First-principles data

formula & space group & case & functional & remark & dislocation binding energy of the defect with charge 0, positive if attractive [eV] & dislocation binding energy of the defect with charge +1, positive if attractive [eV] & dislocation binding energy of the defect with charge -1, positive if attractive [eV] \\
\hline
SiC & F$\bar{4}$3m & copper on the silicon sublattice at the C-core 90° Shockley partial dislocation, Burgers vector 1/6⟨112⟩, line along ⟨110⟩, glide plane (111), core structure: glide set, with the double-period reconstruction, one defect per 12.3 Å of line & HSE06 on r2SCAN geometries & the same calculation in r2SCAN missed its lab check in Si & 1.77 & 2.22 & 1.83 \\